At the r²SCAN level, LiZnAlF6 (#163) shows a volume of 10.6 Å³ per atom.